Computed values

According to r²SCAN, ytterbium nickel borocarbide (I4/mmm) has an elastic stiffness C11 of 283 GPa, an elastic stiffness C12 of 123 GPa, an elastic stiffness C13 of 137 GPa, an elastic stiffness C33 of 304 GPa, an elastic stiffness C44 of 70.0 GPa and an elastic stiffness C66 of 150 GPa.
At the r²SCAN level, Cu2HfS3 (C2/m) shows an elastic stiffness C46 of 1.2 GPa.
According to r²SCAN, Au2Pd9Y (P4/mmm) has an elastic stiffness C11 of 194 GPa, an elastic stiffness C12 of 143 GPa, an elastic stiffness C13 of 144 GPa, an elastic stiffness C33 of 197 GPa, an elastic stiffness C44 of 72.3 GPa and an elastic stiffness C66 of 67.1 GPa.
At the r²SCAN level, Ba5In6La (Immm) shows an elastic stiffness C44 of 23.0 GPa, an elastic stiffness C55 of 5.9 GPa and an elastic stiffness C66 of 18.6 GPa.